DFT results

Formula & Space group & Functional & Result & expt. \\
\hline
Co2Pt2Cu3 & R3m & EAM (force field) & second-order elastic constant C$_{44}$ 44.81 GPa; ν$_H$ 0.362 & - \\
Co$_3$Fe$_4$Pd & I4$_1$/amd & EAM (force field) & second-order elastic constant C$_{44}$ 118.0 GPa; ν$_H$ 0.343; longitudinal wave speed c$_L$ in a polycrystal 5.524 km s⁻¹; shear sound speed (polycrystalline) 2.700 km s⁻¹; elastic Debye temperature θ$_D$ 396.9 K & - \\
BeGeTe$_4$Tl$_2$ & I-42m & GGA-PBEsol & second-order elastic constant C$_{44}$ 16.56 GPa; ν$_H$ 0.280; longitudinal wave speed c$_L$ in a polycrystal 2.639 km s⁻¹; shear sound speed (polycrystalline) 1.460 km s⁻¹; elastic Debye temperature θ$_D$ 158.8 K; directionally averaged hole effective mass (harmonic mean) 0.556 mₑ & - \\
Nb2Co2GaSb & I-42d & SevenNet-l3i5+D3(BJ) (machine-learned potential) & second-order elastic constant C$_{44}$ 26.98 GPa; ν$_H$ 0.395; longitudinal wave speed c$_L$ in a polycrystal 5.269 km s⁻¹; shear sound speed (polycrystalline) 2.192 km s⁻¹; elastic Debye temperature θ$_D$ 289.7 K & - \\
Co8Cu & I4/mmm & SevenNet-l3i5 (machine-learned potential) & second-order elastic constant C$_{44}$ 120.0 GPa; ν$_H$ 0.318; longitudinal wave speed c$_L$ in a polycrystal 5.266 km s⁻¹; shear sound speed (polycrystalline) 2.721 km s⁻¹; elastic Debye temperature θ$_D$ 408.1 K & - \\
Rh$_3$Ru & I4/mmm & PET-OMat-S (machine-learned potential) & second-order elastic constant C$_{44}$ 189.3 GPa; ν$_H$ 0.252; longitudinal wave speed c$_L$ in a polycrystal 6.160 km s⁻¹; shear sound speed (polycrystalline) 3.548 km s⁻¹; elastic Debye temperature θ$_D$ 487.2 K & Rh0.75Ru0.25 (alloy, Fm-3m): Debye temperature = 396.9 K (calorimetric, from 1.4 to 4.2 K data, low-temperature specific heat) \\
Ag$_2$Cl$_3$Na & I4/mmm & PET-OMAD-S+D3(BJ) (machine-learned potential) & second-order elastic constant C$_{44}$ 7.13 GPa; ν$_H$ 0.382; longitudinal wave speed c$_L$ in a polycrystal 3.669 km s⁻¹; shear sound speed (polycrystalline) 1.601 km s⁻¹; elastic Debye temperature θ$_D$ 199.3 K & - \\
CoGaGeRu & F-43m & GGA-PBEsol & second-order elastic constant C$_{44}$ 44.75 GPa; ν$_H$ 0.383; longitudinal wave speed c$_L$ in a polycrystal 5.337 km s⁻¹; shear sound speed (polycrystalline) 2.327 km s⁻¹; elastic Debye temperature θ$_D$ 336.1 K & - \\
CaN$_2$Sn & R-3m & SevenNet-0 (machine-learned potential) & second-order elastic constant C$_{44}$ 43.99 GPa; ν$_H$ 0.317; longitudinal wave speed c$_L$ in a polycrystal 5.814 km s⁻¹; shear sound speed (polycrystalline) 3.011 km s⁻¹; elastic Debye temperature θ$_D$ 422.8 K & - \\
Co$_2$Ga$_3$ & P-3m1 & MACE-MPA-0 (machine-learned potential) & second-order elastic constant C$_{44}$ 55.26 GPa; ν$_H$ 0.289 & - \\
ScNiAlN & P4/nmm & PET-OMat-S (machine-learned potential) & second-order elastic constant C$_{44}$ 71.72 GPa; ν$_H$ 0.312; longitudinal wave speed c$_L$ in a polycrystal 6.849 km s⁻¹; shear sound speed (polycrystalline) 3.580 km s⁻¹; elastic Debye temperature θ$_D$ 506.8 K & - \\
NNbRu & P4/nmm & PET-OMat-S (machine-learned potential) & second-order elastic constant C$_{44}$ 131.7 GPa; ν$_H$ 0.269; longitudinal wave speed c$_L$ in a polycrystal 7.095 km s⁻¹; shear sound speed (polycrystalline) 3.986 km s⁻¹; elastic Debye temperature θ$_D$ 572.5 K & - \\
ordered Cd$_{0.2}$Hg$_{0.8}$Se$_{0.4}$Te$_{0.6}$ & R3m & GGA-PBEsol & second-order elastic constant C$_{44}$ 12.03 GPa; ν$_H$ 0.360; longitudinal wave speed c$_L$ in a polycrystal 2.898 km s⁻¹; shear sound speed (polycrystalline) 1.354 km s⁻¹; elastic Debye temperature θ$_D$ 142.6 K & - \\
AlCuTi & P-6m2 & PET-OMat-S (machine-learned potential) & second-order elastic constant C$_{44}$ 66.47 GPa; ν$_H$ 0.249; longitudinal wave speed c$_L$ in a polycrystal 6.269 km s⁻¹; shear sound speed (polycrystalline) 3.623 km s⁻¹; elastic Debye temperature θ$_D$ 486.6 K & - \\
FeSi$_2$ & P4$_2$/mnm & GGA-PBEsol & second-order elastic constant C$_{44}$ 82.38 GPa; ν$_H$ 0.304 & - \\
WCo2Ni & I4/mmm & PET-OMat-S (machine-learned potential) & second-order elastic constant C$_{44}$ 154.2 GPa; ν$_H$ 0.303; longitudinal wave speed c$_L$ in a polycrystal 5.627 km s⁻¹; shear sound speed (polycrystalline) 2.990 km s⁻¹; elastic Debye temperature θ$_D$ 437.5 K & - \\
In2ZrBr6 & R-3 & rev-vdW-DF2 & second-order elastic constant C$_{44}$ 5.36 GPa; highest Gamma-point phonon wavenumber of the calculated cell 217.1 cm⁻¹; ν$_H$ 0.403 & - \\
ZrRuFeSn & F-43m & GGA-PBEsol & second-order elastic constant C$_{44}$ 102.6 GPa; ν$_H$ 0.280; longitudinal wave speed c$_L$ in a polycrystal 5.872 km s⁻¹; shear sound speed (polycrystalline) 3.245 km s⁻¹; elastic Debye temperature θ$_D$ 431.0 K & - \\
Ti4C2SSe & P-6m2 & PET-OMat-S (machine-learned potential) & second-order elastic constant C$_{44}$ 138.4 GPa; ν$_H$ 0.210; longitudinal wave speed c$_L$ in a polycrystal 7.965 km s⁻¹; shear sound speed (polycrystalline) 4.826 km s⁻¹; elastic Debye temperature θ$_D$ 675.2 K & - \\
Ga$_4$Ge$_2$Sc$_3$ & P-62m & PET-MAD-S 1.6 (machine-learned potential) & second-order elastic constant C$_{44}$ 28.37 GPa; ν$_H$ 0.319; longitudinal wave speed c$_L$ in a polycrystal 4.634 km s⁻¹; shear sound speed (polycrystalline) 2.390 km s⁻¹; elastic Debye temperature θ$_D$ 304.3 K & - \\
BaGaPd$_2$ & P6$_3$/mmc & PET-OMat-S (machine-learned potential) & second-order elastic constant C$_{44}$ 12.72 GPa; ν$_H$ 0.325; longitudinal wave speed c$_L$ in a polycrystal 3.286 km s⁻¹; shear sound speed (polycrystalline) 1.673 km s⁻¹; elastic Debye temperature θ$_D$ 192.4 K & - \\
Br$_2$Cl$_4$PtTl$_2$ & I4/mmm & PET-MAD-S 1.6 (machine-learned potential) & second-order elastic constant C$_{44}$ 10.68 GPa; ν$_H$ 0.300; longitudinal wave speed c$_L$ in a polycrystal 2.142 km s⁻¹; shear sound speed (polycrystalline) 1.144 km s⁻¹; elastic Debye temperature θ$_D$ 125.5 K & - \\
ordered RbNa$_{0.5}$Li$_{0.5}$Te & P-4m2 & PET-MAD-S 1.6 (machine-learned potential) & second-order elastic constant C$_{44}$ 9.03 GPa; ν$_H$ 0.270; longitudinal wave speed c$_L$ in a polycrystal 3.008 km s⁻¹; shear sound speed (polycrystalline) 1.689 km s⁻¹; elastic Debye temperature θ$_D$ 171.4 K & - \\
Pt3Ni4 & R3m & MEAM (force field) & second-order elastic constant C$_{44}$ 68.58 GPa; ν$_H$ 0.350; longitudinal wave speed c$_L$ in a polycrystal 4.681 km s⁻¹; shear sound speed (polycrystalline) 2.250 km s⁻¹; elastic Debye temperature θ$_D$ 320.4 K & - \\